Simulation summary

1. ScBC (space group P63/mmc): r²SCAN ρ 4.20 g cm⁻³, E_compound − E_competing phases 45 meV atom⁻¹, cohesion energy 6.60 eV atom⁻¹, N(EF) 0.12 per eV per atom
2. KAu3Tl4 intermetallic (space group P4/mmm, no. 123): r²SCAN ρ 10.74 g cm⁻³, E_compound − E_competing phases 15 meV atom⁻¹, cohesion energy 2.58 eV atom⁻¹, N(EF) 0.41 per eV per atom
3. yavapaiite-type BaGe(PO4)2 (space group C2/m, no. 12): r²SCAN+rVV10 ρ 4.32 g cm⁻³, E_compound − E_competing phases -43 meV atom⁻¹, cohesion energy 5.63 eV atom⁻¹
4. TiNi2Cu intermetallic (space group Pmmn, no. 59), (001) facet: the study of adsorption in HSE06+D4 (starting from r²SCAN's structures) oxygen adsorption energy E_ads at the HSE06-D4 level -1.21 eV, nitrogen adsorption energy E_ads at the HSE06-D4 level -1.07 eV, HSE06-D4 adsorption energy of N relative to that of O 0.14 eV